DFT results

Within vdW-DF2, Al3IrFe2 [P4/mmm, #123] (remark: doubtful: it includes the strain energy of another functional's geometry) is found to have a ΔEf of -0.46 eV/atom.

HfV2C2 [R-3m] was studied in PBEsol, where its mass per unit volume equals 8.893 g/cm^3, its average nearest-neighbor distance equals 2.072 angstrom, its unit cell dimension a equals 3.032 angstrom, its c-axis length equals 21.42 angstrom and its mean distance between the vanadium site and the 3 closest atoms equals 2.022 angstrom.

Within HSE06, ordered Sn0.25Ge0.5Si0.25Se2 [P-4, #81] (biaxial ε∥ = +0.5%, (100) plane) is found to have a calculated band-gap energy of 2.72 eV.

Pb3SeTe2 [I4/mmm, #139] was studied in r²SCAN, where its ΔEf equals -0.55 eV/atom.